We ran PBEsol on HSE06 geometries on Os on Sn's site in rutile SnO2 [P42/mnm] (charge +1, spin 3/2, about D2h symmetry, nucleus: Os with 6 O at 1.96 to 1.98 Å, part of the defect and with the most spin) (remark: transition-metal guests' couplings missed their lab check; much of the isotropic part may be the PAW potential's error; the PAW potential made test molecules' isotropic parts too large; the orbital term is left out, and may be large; the isotropic part lacks core polarization) and found that its isotropic hyperfine interaction constant for the osmium-189 nucleus is -172 MHz.
When osmium at the zirconium position in monoclinic ZrO2 [P21/c, no. 14] (charge 0, spin 1, about C1 symmetry, nucleus: Os with 6 O at 1.92 to 2.15 Å, part of the defect and with the most spin) is calculated with hybrid DFT (HSE06) (remark: transition-metal guests' couplings missed their lab check; much of the isotropic part may be the PAW potential's error; the PAW potential made test molecules' isotropic parts too large; the orbital term is left out, and may be large; the isotropic part lacks core polarization; in a test radical the isotropic part was over 25% off the all-electron value), the isotropic hyperfine interaction constant for the osmium-189 nucleus is -317 MHz.